amorphous SiO2 surface with 4.1 OH groups per nm², band of the antisymmetric Si-Cl stretch of Cl bonded to Si (mixed with the motion of the slab's own bonds; the higher in wavenumber of 2 such; one mode per cell) at the reacting site after the step O-H* + SiCl4 → O-SiCl3* + HCl, A_cell = 1.5 nm² / r2SCAN+rVV10 (remark: one small patch, and a learned potential made the glass; the product may have lower forms; less sure, as it couples to atoms that were held) / proportion of the band due to the named motion 69 %
H/Si(110) (H-capped everywhere but the reacting site), band of the bend of SiH bonded to three Si (mixed with the bend of SiH bonded to Ge and two Si; 2 modes per cell) at the reacting site after the step SiH2Cl2(g) → SiHCl2* + H* (at two bonded surface atoms (bare Ge and bare Ge)), A_cell = 1.3 nm² / r2SCAN+rVV10 (remark: the product may have lower forms) / proportion of the band due to the named motion 63 %